DFT results

Calculations on the (100) La6ZnIn5 surface [#65] (8.2 Å slab) with DFT-PBEsol yield a N(E) within ~0.2 eV of E_F of 1.274 states/eV per atom.
With DFT-HSE06, we obtain for the (110) surface of Sc4ZrPd5 [P4/mmm] (6.8 Å film) a N(E) within ~0.2 eV of E_F of 0.514 states/eV per atom.
Calculations on the (101) SrCa2Au3 surface [#123] (6.9 Å slab) with r²SCAN+SOC yield a N(E) within ~0.2 eV of E_F of 0.494 states/eV per atom.
With DFT-r2SCAN, we obtain for a thin (010)-oriented layer of Mn3Fe2Co (thickness t ≈ 8 Å (ordered-cell indices)) (remark: doubtful) a N(E) within ~0.2 eV of E_F of 0.932 states/eV per atom, a spin polarization near E_F of -14.99 % and a maximum spin magnetic moment on a single atom of 3.542 μB.
With DFT-PBEsol, we obtain for the (10-10) Y2Fe3Si surface [#194] (8.8 Å slab) a N(E) within ~0.2 eV of E_F of 0.996 states/eV per atom and a spin polarization near E_F of -27.62 %.
Calculations on the (100) WSi surface [#129] (11.0 Å slab) with mBEEF yield a N(E) within ~0.2 eV of E_F of 0.465 states/eV per atom.
Calculations on the (0001) Co2Sn3 surface [#194] (18.9 Å slab) with optB86b-vdW yield a N(E) within ~0.2 eV of E_F of 0.722 states/eV per atom.
Calculations on the (100) MoNi2Si2 surface [#127] (16.8 Å slab) with DFT-HSE06 yield a N(E) within ~0.2 eV of E_F of 0.263 states/eV per atom.
Calculations on Ta5W3 [#123] with DFT-PBEsol yield a N(E) within ~0.2 eV of E_F of 0.879 states/eV per atom.
Calculations on the (010) Ni2GaP surface [#14] (8.4 Å slab) with r²SCAN+rVV10 yield a N(E) within ~0.2 eV of E_F of 0.545 states/eV per atom.
With DFT-HSE06, we obtain for the (010) Ru5Rh surface [#8] (6.7 Å slab) a N(E) within ~0.2 eV of E_F of 0.853 states/eV per atom.
Calculations on the (11-20) CoNiCu2 surface [#160] (3.7 Å slab) with DFT-r2SCAN yield a N(E) within ~0.2 eV of E_F of 0.553 states/eV per atom, a spin polarization near E_F of -44.82 % and a maximum spin magnetic moment on a single atom of 2.089 μB.
With DFT-HSE06, we obtain for a thin (110)-oriented layer of MgPtIn (thickness ≈ 11 Å, Cd substituted for the outermost In) a N(E) within ~0.2 eV of E_F of 0.379 states/eV per atom.
With MGGAC, we obtain for the (110) surface of MgSc2Ni [P4/mmm] (9.0 Å film) a N(E) within ~0.2 eV of E_F of 0.815 states/eV per atom.
With DFT-r2SCAN, we obtain for Nb6CP2 [#12] a N(E) within ~0.2 eV of E_F of 0.429 states/eV per atom.
Calculations on the (010) Rh2B surface [#62] (5.7 Å slab) with WC yield a N(E) within ~0.2 eV of E_F of 1.118 states/eV per atom.